With r2SCAN+rVV10, we obtain for GeAsSe [Pnna] (300 K) a Λ_median of heat-carrying phonons of 49 nm, a median speed of heat-carrying phonons of 1.7 km/s and a median phonon lifetime (heat-carrying modes) of 25 ps.
With r2SCAN+U, we obtain for ZnNiGaO4 [C2/c] (600 K) a Λ_median of heat-carrying phonons of 64 nm, a median speed of heat-carrying phonons of 3.9 km/s and a median phonon lifetime (heat-carrying modes) of 15 ps.
With DFT-r2SCAN, we obtain for Sm2OSeF2 [P63/m] (600 K) a Λ_median of heat-carrying phonons of 12 nm, a median speed of heat-carrying phonons of 2.2 km/s and a median phonon lifetime (heat-carrying modes) of 5.7 ps.
Calculations on olivine MnFeSiO4 (300 K) with r2SCAN+U yield a Λ_median of heat-carrying phonons of 16 nm, a median speed of heat-carrying phonons of 3.3 km/s and a median phonon lifetime (heat-carrying modes) of 4.1 ps.
With DFT-r2SCAN, we obtain for CuSi2P3 [Cc] (300 K) a Λ_median of heat-carrying phonons of 510 nm, a median speed of heat-carrying phonons of 4.1 km/s and a median phonon lifetime (heat-carrying modes) of 100 ps.
With DFT-r2SCAN, we obtain for MgPdO3 [R3c] (300 K) a Λ_median of heat-carrying phonons of 110 nm, a median speed of heat-carrying phonons of 3.8 km/s and a median phonon lifetime (heat-carrying modes) of 25 ps.
Calculations on BaSrGa4O8 [Imm2] (300 K) with DFT-r2SCAN yield a Λ_median of heat-carrying phonons of 27 nm, a median speed of heat-carrying phonons of 2.6 km/s and a median phonon lifetime (heat-carrying modes) of 8.9 ps.
With DFT-r2SCAN, we obtain for Cu2GeS3 [Imm2] (300 K) a Λ_median of heat-carrying phonons of 130 nm, a median speed of heat-carrying phonons of 2.7 km/s and a median phonon lifetime (heat-carrying modes) of 43 ps.
With DFT-r2SCAN, we obtain for VFe4AlSi2 [R-3m] (600 K) a Λ_median of heat-carrying phonons of 18 nm, a median speed of heat-carrying phonons of 3.6 km/s and a median phonon lifetime (heat-carrying modes) of 6.1 ps.
With DFT-r2SCAN, we obtain for RbLuO2 [R-3m] (300 K) a Λ_median of heat-carrying phonons of 21 nm, a median speed of heat-carrying phonons of 2.4 km/s and a median phonon lifetime (heat-carrying modes) of 9.4 ps.
With r2SCAN+U, we obtain for Hf2MoO6 [P-1] (600 K) a Λ_median of heat-carrying phonons of 29 nm, a median speed of heat-carrying phonons of 3.5 km/s and a median phonon lifetime (heat-carrying modes) of 7.6 ps.
Calculations on Y2Ti2O5Se2 [I4/mmm] (at 300 K) with DFT-r2SCAN yield a Λ_median of heat-carrying phonons of 14 nm, a median speed of heat-carrying phonons of 2.9 km/s and a median phonon lifetime (heat-carrying modes) of 4.6 ps.
With r2SCAN+rVV10, we obtain for In3AsSe3 [Cm] (at 600 K) a Λ_median of heat-carrying phonons of 8.8 nm, a median speed of heat-carrying phonons of 1.4 km/s and a median phonon lifetime (heat-carrying modes) of 6.7 ps.
Calculations on β-ZrMo2O8 (600 K) with DFT-r2SCAN yield a Λ_median of heat-carrying phonons of 1.5 nm, a median speed of heat-carrying phonons of 2.5 km/s and a median phonon lifetime (heat-carrying modes) of 0.70 ps.
With DFT-r2SCAN, we obtain for La2HfO5 [Pnma] (at 300 K) a Λ_median of heat-carrying phonons of 12 nm, a median speed of heat-carrying phonons of 2.7 km/s and a median phonon lifetime (heat-carrying modes) of 5.1 ps.
With r2SCAN+U, we obtain for NiRhTeO6 [P42nm] (300 K) a Λ_median of heat-carrying phonons of 90 nm, a median speed of heat-carrying phonons of 3.8 km/s and a median phonon lifetime (heat-carrying modes) of 21 ps.
With DFT-r2SCAN, we obtain for rutile MgF2 [P42/mnm] (at 600 K) a Λ_median of heat-carrying phonons of 5.9 nm, a median speed of heat-carrying phonons of 3.9 km/s and a median phonon lifetime (heat-carrying modes) of 1.6 ps.
With r2SCAN+rVV10, we obtain for GeO [Pmn21] (300 K) a Λ_median of heat-carrying phonons of 53 nm, a median speed of heat-carrying phonons of 2.9 km/s and a median phonon lifetime (heat-carrying modes) of 16 ps.
Calculations on ZnSiN2 [I-42d] (at 300 K) with DFT-r2SCAN yield a Λ_median of heat-carrying phonons of 640 nm, a median speed of heat-carrying phonons of 4.9 km/s and a median phonon lifetime (heat-carrying modes) of 97 ps.
Calculations on YMoN3 [Ama2] (600 K) with DFT-r2SCAN yield a Λ_median of heat-carrying phonons of 14 nm, a median speed of heat-carrying phonons of 3.5 km/s and a median phonon lifetime (heat-carrying modes) of 3.9 ps.
With DFT-r2SCAN, we obtain for RbHB2P2O9 [P21/c] (at 600 K) a Λ_median of heat-carrying phonons of 0.61 nm, a median speed of heat-carrying phonons of 1.4 km/s and a median phonon lifetime (heat-carrying modes) of 0.43 ps.
With DFT-r2SCAN, we obtain for LaMnOSe2 [C2/m] (at 600 K) a Λ_median of heat-carrying phonons of 7.4 nm, a median speed of heat-carrying phonons of 2.2 km/s and a median phonon lifetime (heat-carrying modes) of 3.2 ps.
Calculations on sphalerite ZnTe (300 K) with r2SCAN+rVV10 yield a Λ_median of heat-carrying phonons of 470 nm, a median speed of heat-carrying phonons of 2.1 km/s and a median phonon lifetime (heat-carrying modes) of 250 ps.
Calculations on IrPTe [Pbca] (at 300 K) with DFT-r2SCAN yield a Λ_median of heat-carrying phonons of 120 nm, a median speed of heat-carrying phonons of 2.6 km/s and a median phonon lifetime (heat-carrying modes) of 58 ps.
With DFT-r2SCAN, we obtain for Hf2Ge [I4/mcm] (at 300 K) a Λ_median of heat-carrying phonons of 95 nm, a median speed of heat-carrying phonons of 2.4 km/s and a median phonon lifetime (heat-carrying modes) of 37 ps.
With r2SCAN+rVV10, we obtain for CsYSe4 [P4/nbm] (600 K) a Λ_median of heat-carrying phonons of 10 nm, a median speed of heat-carrying phonons of 2.0 km/s and a median phonon lifetime (heat-carrying modes) of 5.1 ps.
Calculations on Ba2AuSe [Pmmn] (at 300 K) with r2SCAN+rVV10 yield a Λ_median of heat-carrying phonons of 14 nm, a median speed of heat-carrying phonons of 1.3 km/s and a median phonon lifetime (heat-carrying modes) of 11 ps.
Calculations on SrGe4O9 [P321] (300 K) with DFT-r2SCAN yield a Λ_median of heat-carrying phonons of 3.8 nm, a median speed of heat-carrying phonons of 1.8 km/s and a median phonon lifetime (heat-carrying modes) of 2.3 ps.
Calculations on Ba3Al2N4 [Pnna] (300 K) with DFT-r2SCAN yield a Λ_median of heat-carrying phonons of 6.0 nm, a median speed of heat-carrying phonons of 2.3 km/s and a median phonon lifetime (heat-carrying modes) of 1.8 ps.
Calculations on YPaSe4 [C2/m] (600 K) with r2SCAN+rVV10 yield a Λ_median of heat-carrying phonons of 27 nm, a median speed of heat-carrying phonons of 2.1 km/s and a median phonon lifetime (heat-carrying modes) of 12 ps.
Calculations on ZnMnTi2O6 [R3] (300 K) with r2SCAN+U yield a Λ_median of heat-carrying phonons of 34 nm, a median speed of heat-carrying phonons of 3.8 km/s and a median phonon lifetime (heat-carrying modes) of 6.9 ps.
With DFT-r2SCAN, we obtain for InN [F-43m] (at 600 K) a Λ_median of heat-carrying phonons of 96 nm, a median speed of heat-carrying phonons of 3.1 km/s and a median phonon lifetime (heat-carrying modes) of 25 ps.